Computed values

With r2SCAN, we obtain for the (110) cubic calcium platinum tin oxide Ca$_{24}$PtSn$_3$O$_{32}$ surface [Pm$\bar{3}$m] a surface energy of 1.4 J/m2.

With RPA on RPBE's orbitals, for r2SCAN's lowest face, we obtain for rhombohedral nickel gallium germanide Ni$_3$Ga$_3$Ge$_2$ [R3m] a surface energy by the RPA of 1.25 J/m².

Calculations on ZrAs2 [I4/mcm] with r2SCAN yield an energy of formation of -0.9 eV/atom.

Calculations on trigonal YOF with DD-RSH-CAM with spin-orbit coupling yield a calculated excess of the least direct gap over the band gap by DD-RSH-CAM of 0.00 eV.

With r2SCAN+rVV10, we obtain for orthorhombic TiGeSe$_3$ [Fddd] a calculated least direct gap of 0.46 eV.

Calculations on tetragonal Zr$_4$Nb$_4$Si$_8$Sb$_4$Se$_3$S [P4mm] with PBEsol yield a mean surface energy of the equilibrium shape of 0.81 J/m², a share of the equilibrium shape on its main form of face of 64 %, a flatness of the equilibrium shape of 3.84, an elongation of the equilibrium shape of 1, a sphericity of the equilibrium shape of 0.69 and a formation energy of a 5 nm particle of -0.700 eV per atom.

With r2SCAN, we obtain for orthorhombic SrLaSc$_3$RuSn$_2$ [Pnma] a bulk modulus of 55 GPa.

Calculations on cubic Ho-Tm-Ir-In compound Ho$_5$Tm$_3$Ir$_2$In$_2$ [F$\bar{4}$3m] with r2SCAN yield a shear modulus of 34 GPa and a Young's modulus of 88 GPa.

Calculations on monoclinic Ba$_{11}$Sb$_4$Te$_5$ [Cc] with r2SCAN+rVV10 yield a density of 5.19 g/cm³, an energy above competing phases of 60 meV/atom and a cohesive energy of 4.09 eV/atom.

Calculations on monoclinic LiSr$_3$AlSb$_2$Se$_2$ [P2/m] with DD-r2SCANH with spin-orbit coupling yield an excess of the least direct gap over the band gap by DD-r2SCANH of 0.08 eV.

With HSE06, we obtain for tetragonal magnesium manganese oxide MgMn$_2$O$_4$ [I4$_1$/amd] a calculated least direct gap of 3.33 eV.

Calculations on orthorhombic manganese thorium nitride MnTh$_2$N$_3$ [Immm] with r2SCAN+rVV10 yield a net moment of 0.0 μB/atom.